Computed values

## La3ScGe2 (Immm)
r2SCAN results
field gradient Vzz (Sc): 3.09 ×10²¹ V/m²
field gradient's asymmetry (Sc): 0.86
quadrupole coupling size (Sc): 16.5 MHz
highest NQR line (Sc): 3.24 MHz
field gradient Vzz (Ge): 4.12 ×10²¹ V/m²
field gradient's asymmetry (Ge): 0.18

## Th2Zn17 (R-3m)
r2SCAN results
field gradient Vzz (Th): -4.06 ×10²¹ V/m²
field gradient's asymmetry (Th): 0.00
quadrupole coupling size (Th): 306 MHz
highest NQR line (Th): 91.7 MHz

## Mg3RhGa (Pmmn)
r2SCAN results
states at the Fermi level per eV per atom of its element (Rh 4d): 0.57
states at the Fermi level per eV per atom of its element (Ga 4s): 0.095
states at the Fermi level per eV per atom of its element (Ga 4p): 0.74

## Ti2WSi2 (P4/mbm)
r2SCAN results
mean Bader basin volume (Ti): 9.8 Å³
mean Bader basin volume (W): 19.8 Å³
mean Bader basin volume (Si): 17.0 Å³